1. a-InGaZnO4 obtained at a quenching rate of 3 K ps⁻¹, In atom (bonded to 5 O; 3.30 Å from the defect) at interstitial H (charge +1; as a hydroxyl; nearest metals Ga at 2.5 Å, Zn at 2.7 Å, Zn at 2.7 Å, In at 2.8 Å and Zn at 2.8 Å): DFT (r2SCAN) (remark: not checked against measurements; a learned potential made the glass; without the cell's charged background, about 0.2 eV higher per unit of positive charge; with the core hole its sign may differ) initial-state In 1s binding-energy shift (relative to its element's mean in the defect-free film) 0.02 eV, initial-state In 1s binding-energy shift (relative to the same atom without the defect) -0.03 eV
2. a-In–Ga–Zn–O with cation ratio In:Ga:Zn = 10:1:1, In atom (bonded to 6 O; 3.92 Å from the defect) at interstitial H (charge -1; as H on metal; nearest metals In at 1.8 Å, In at 2.1 Å, Ga at 2.9 Å, In at 3.6 Å and In at 3.7 Å): DFT (r2SCAN) (remark: not checked against measurements; a learned potential made the glass; usually not the lowest form at this charge; without the cell's charged background, about 0.2 eV higher per unit of positive charge; with the core hole its sign may differ) initial-state In 1s binding-energy shift (relative to its element's mean in the defect-free film) -0.46 eV, initial-state In 1s binding-energy shift (relative to the same atom without the defect) -0.35 eV
3. a-In–Ga–Zn–O with cation ratio In:Ga:Zn = 3:1:2, In atom (bonded to 6 O; 3.47 Å from the defect) at interstitial H (charge -1; as H on metal; nearest metals Zn at 1.8 Å, In at 1.8 Å, Ga at 2.3 Å, Zn at 2.6 Å and In at 3.5 Å): DFT (r2SCAN) (remark: not checked against measurements; a learned potential made the glass; usually not the lowest form at this charge; without the cell's charged background, about 0.2 eV higher per unit of positive charge; with the core hole its sign may differ) initial-state In 1s binding-energy shift (relative to its element's mean in the defect-free film) 0.27 eV, initial-state In 1s binding-energy shift (relative to the same atom without the defect) 0.08 eV
4. a-In–Ga–Zn–O with cation ratio In:Ga:Zn = 4:2:3, In atom (bonded to 5 O; to 6 O without the defect; 2.52 Å from the defect) at an O vacancy (charge +2; the missing O was bonded to 1 In, 1 Ga and 1 Zn; nearest metals Zn at 2.0 Å, Ga at 2.5 Å, In at 2.5 Å, Zn at 3.2 Å and Ga at 3.6 Å): DFT (r2SCAN) (remark: not checked against measurements; a learned potential made the glass; without the cell's charged background, about 0.2 eV higher per unit of positive charge; with the core hole its sign may differ) initial-state In 1s binding-energy shift (relative to its element's mean in the defect-free film) 0.10 eV, initial-state In 1s binding-energy shift (relative to the same atom without the defect) 0.26 eV
5. amorphous In-Ga-Zn oxide (In:Ga:Zn = 2:1:3), In atom (bonded to 5 O; 3.60 Å from the defect) at an O vacancy holding one H (charge +1; as H on metal; the missing O was bonded to 1 In, 2 Ga and 1 Zn; nearest metals Ga at 1.8 Å, Zn at 2.0 Å, Ga at 2.3 Å, In at 2.6 Å and In at 3.3 Å): DFT (r2SCAN) (remark: not checked against measurements; a learned potential made the glass; without the cell's charged background, about 0.2 eV higher per unit of positive charge; with the core hole its sign may differ) initial-state In 1s binding-energy shift (relative to its element's mean in the defect-free film) 0.18 eV, initial-state In 1s binding-energy shift (relative to the same atom without the defect) -0.14 eV
6. amorphous InGaO_x (In/Ga = 1/1), In atom (bonded to 5 O; 2.66 Å from the defect) at interstitial H (charge +1; as a hydroxyl; nearest metals In at 2.6 Å, In at 2.7 Å, Ga at 2.8 Å, In at 2.8 Å and Ga at 2.9 Å): DFT (r2SCAN) (remark: not checked against measurements; a learned potential made the glass; without the cell's charged background, about 0.2 eV higher per unit of positive charge; with the core hole its sign may differ) initial-state In 1s binding-energy shift (relative to its element's mean in the defect-free film) 0.07 eV, initial-state In 1s binding-energy shift (relative to the same atom without the defect) 0.56 eV
7. amorphous In-Ga-Zn oxide (In:Ga:Zn = 3:1:1), In atom (bonded to 5 O; 2.95 Å from the defect) at interstitial H (charge -1; as a hydroxyl; nearest metals In at 2.4 Å, In at 2.5 Å, In at 2.9 Å, Ga at 2.9 Å and Ga at 3.3 Å): DFT (r2SCAN) (remark: not checked against measurements; a learned potential made the glass; metals trap two of the electrons, and in HSE06 such forms are almost never as stable as charge +1; without the cell's charged background, about 0.2 eV higher per unit of positive charge; with the core hole its sign may differ) initial-state In 1s binding-energy shift (relative to its element's mean in the defect-free film) -0.13 eV, initial-state In 1s binding-energy shift (relative to the same atom without the defect) 0.05 eV
8. amorphous InZnO_x (In/Zn = 2/1), In atom (bonded to 6 O; 3.28 Å from the defect) at interstitial H (charge +1; as a hydroxyl; nearest metals In at 2.4 Å, In at 2.7 Å, In at 2.8 Å, In at 2.9 Å and In at 3.3 Å): DFT (r2SCAN) (remark: not checked against measurements; a learned potential made the glass; without the cell's charged background, about 0.2 eV higher per unit of positive charge; with the core hole its sign may differ) initial-state In 1s binding-energy shift (relative to its element's mean in the defect-free film) 0.11 eV, initial-state In 1s binding-energy shift (relative to the same atom without the defect) 0.10 eV
9. a-In–Ga–Zn–O with cation ratio In:Ga:Zn = 2:2:1, In atom (with a share of the trapped electrons; neighbours O at 2.15, 2.21, 2.23, 2.24 and 2.30 Å; nearest metal In at 2.90 Å; 4.12 Å from the defect) at interstitial H (charge -1; as a hydroxyl; nearest metals In at 2.6 Å, In at 2.6 Å, In at 2.7 Å, Ga at 2.8 Å and In at 2.8 Å): DFT (r2SCAN) (remark: not checked against measurements; a learned potential made the glass; it may ionize in a larger cell; metals trap two of the electrons, and in HSE06 such forms are almost never as stable as charge +1; without the cell's charged background, about 0.2 eV higher per unit of positive charge; with the core hole its sign may differ) initial-state In 1s binding-energy shift (relative to its element's mean in the defect-free film) 0.11 eV, initial-state In 1s binding-energy shift (relative to the same atom without the defect) -0.27 eV
10. amorphous InZnO_x (In/Zn = 1/1), In atom (neighbours O at 2.06, 2.16, 2.27 and 2.36 Å; H at 1.83 and 2.04 Å; nearest metal Zn at 3.38 Å; 1.83 Å from the defect) at an O vacancy holding two H (charge 0; as two H on metals; the missing O was bonded to 4 In; nearest metals In at 2.1 Å, In at 2.1 Å, In at 2.3 Å, In at 2.5 Å and In at 3.5 Å): DFT (r2SCAN) (remark: not checked against measurements; a learned potential made the glass; includes a lasting rearrangement of the glass; with the core hole its sign may differ) initial-state In 1s binding-energy shift (relative to its element's mean in the defect-free film) 0.23 eV, initial-state In 1s binding-energy shift (relative to the same atom without the defect) 0.55 eV
11. amorphous In-Ga-Zn oxide (In:Ga:Zn = 2:1:1), In atom (bonded to 5 O; 3.97 Å from the defect) at an O vacancy (charge 0; the missing O was bonded to 1 In, 1 Ga and 1 Zn; nearest metals Ga at 1.5 Å, In at 1.7 Å, Zn at 2.0 Å, Ga at 3.1 Å and Zn at 3.5 Å): DFT (r2SCAN) (remark: not checked against measurements; a learned potential made the glass; with the core hole its sign may differ) initial-state In 1s binding-energy shift (relative to its element's mean in the defect-free film) -0.17 eV, initial-state In 1s binding-energy shift (relative to the same atom without the defect) 0.04 eV
12. amorphous InGaO_x (In/Ga = 3/1), In atom (bonded to 5 O; to 6 O without the defect; 2.15 Å from the defect) at an O vacancy (charge 0; the missing O was bonded to 3 In; nearest metals In at 1.7 Å, In at 2.0 Å, In at 2.1 Å, In at 3.7 Å and In at 3.7 Å): DFT (r2SCAN) (remark: not checked against measurements; a learned potential made the glass; the structure isn't a minimum in HSE06; it may ionize in a larger cell; with the core hole its sign may differ) initial-state In 1s binding-energy shift (relative to its element's mean in the defect-free film) 0.15 eV, initial-state In 1s binding-energy shift (relative to the same atom without the defect) 0.63 eV